SCAN run on Sn2ZrPbO6 (P4mm), at 2.5 GPa finished: harmonic mean of the directional hole effective masses = 0.756 m0
MVS run on HgGa2S2Se2 (P1) (remark: doubtful) finished: harmonic mean of the directional hole effective masses = 0.508 m0
DFT (r2SCAN) run on Mg5SnS4Te2 (P3m1) finished: harmonic mean of the directional hole effective masses = 0.528 m0
HLE16 run on Al7N2P3As2 (R3m) (remark: doubtful: the gap is so narrow that the bands may be inverted) finished: harmonic mean of the directional hole effective masses = 0.360 m0
DFT (LDA) run on B2S2O9 (C2), +1% biaxial strain in the (001) plane (remark: doubtful) finished: harmonic mean of the directional hole effective masses = 2.992 m0
AK13 run on Cd5OTe4 (I-4m2) finished: harmonic mean of the directional hole effective masses = 1.292 m0
DFT-PBEsol run on SrB2PtO6 (R-3), -3.6% biaxial strain in the (0001) plane, other dimensions held finished: harmonic mean of the directional hole effective masses = 1.929 m0, mean in-plane normal stress in the tension-positive convention = -14.64 GPa
DFT-PBEsol run on Rb2K2AgAuSb2 (Pm) (remark: doubtful) finished: harmonic mean of the directional hole effective masses = 1.464 m0
vdW-DF2 run on Lu2ScAlO6 (C2/m) finished: harmonic mean of the directional hole effective masses = 1.322 m0
r²SCAN+D3(BJ) run on C22H8NiO6S12 (P21/c), at 1.5 GPa finished: harmonic mean of the directional hole effective masses = 1.455 m0
DFT-PBEsol run on Zr4Rh4SbAs3 (P-43m), -0.75% uniaxial strain along [001] finished: harmonic mean of the directional hole effective masses = 0.394 m0, energy difference ΔE with respect to the unstrained lattice = 0.513 meV per atom, stress along the uniaxial loading direction (positive for tension) = -1.121 GPa
DFT-PBEsol run on Ba2HfGeO6 (P4/mmm) finished: harmonic mean of the directional hole effective masses = 1.330 m0, median of the optical transition energies = 8.839 eV
TASK run on CSe2 (Cmce) finished: harmonic mean of the directional hole effective masses = 1.310 m0
WC run on lead diiodide, isolated sheet, +0.5% biaxial strain in its plane finished: harmonic mean of the directional hole effective masses = 1.171 m0, energy difference ΔE with respect to the unstrained lattice = 0.165 meV per atom, avg. in-plane σ2D (tension > 0) = 0.091 N/m
TPSS run on KAu2P (I-42d), +1.5% biaxial strain in the (001) plane, other dimensions held (remark: doubtful) finished: harmonic mean of the directional hole effective masses = 0.296 m0, energy difference ΔE with respect to the unstrained lattice = 2.327 meV per atom, mean in-plane normal stress in the tension-positive convention = 0.779 GPa
DFT-PBEsol run on chalcopyrite lithium gallium ditelluride (I-42d) finished: harmonic mean of the directional hole effective masses = 0.332 m0
DFT-PBEsol run on orthorhombic AgCNS finished: harmonic mean of the directional hole effective masses = 0.772 m0
DFT (r2SCAN) run on Fr3Cs2AgSbP (R3m) finished: harmonic mean of the directional hole effective masses = 0.883 m0
r²SCAN+rVV10 run on C2H12Ga2N2 (P21/c), +2.25% shear strain between [001] and [010] finished: harmonic mean of the directional hole effective masses = 3.701 m0
DFT-PBEsol run on Li8TeSe3O16 (P2) (remark: doubtful) finished: harmonic mean of the directional hole effective masses = 3.213 m0
DFT (LDA) run on ordered CdS0.5Se0.5 (P3m1), +3.38% shear strain between [11-20] and [1-100] finished: harmonic mean of the directional hole effective masses = 0.199 m0
mBEEF run on HfVO4 (C2/m) (remark: doubtful) finished: harmonic mean of the directional hole effective masses = 4.066 m0
DFT-PBEsol run on Pb3TeSeI2 (Cm) (remark: doubtful) finished: harmonic mean of the directional hole effective masses = 0.199 m0
DFT (LDA) run on C2H8CdN2O4Te2 (P21/c), at 8 GPa finished: harmonic mean of the directional hole effective masses = 1.464 m0
rVV10 run on indium(II) selenide (C2/m), -1% biaxial strain in the (100) plane (remark: doubtful: it relaxed to a cell whose proportions differ from the given one's by over 8%) finished: harmonic mean of the directional hole effective masses = 0.245 m0, energy difference ΔE with respect to the unstrained lattice = 0.920 meV per atom, mean in-plane normal stress in the tension-positive convention = -0.537 GPa [observed: unstrained InSe (γ, R3m): hole mass = 0.73 m_e (in the basal plane, photoluminescence)]
DFT-PBEsol run on ilmenite-type calcium tin oxide, -4.5% biaxial strain in the (0001) plane, other dimensions held (remark: doubtful) finished: harmonic mean of the directional hole effective masses = 2.342 m0
DFT (LDA) run on GaAl7P2As6 (Pm), +2% biaxial strain in the (100) plane, other dimensions held finished: harmonic mean of the directional hole effective masses = 0.228 m0
rVV10 run on C2Cl16Si6 (P-1), at 4.5 GPa (remark: doubtful) finished: harmonic mean of the directional hole effective masses = 2.408 m0
r²SCAN+D3(BJ) run on lutetium(III) iodide (P63/m) finished: harmonic mean of the directional hole effective masses = 0.477 m0
TASK run on caesium dichlorobromide (P63/mmc), +2% biaxial strain in the (0001) plane (remark: doubtful) finished: harmonic mean of the directional hole effective masses = 2.866 m0
DFT (r2SCAN) run on Sr5N2Se2 (C2/m), at 2 GPa finished: harmonic mean of the directional hole effective masses = 1.404 m0
hybrid DFT (HSE06) run on KNaTlPO4 (I-4) (remark: doubtful) finished: harmonic mean of the directional hole effective masses = 1.270 m0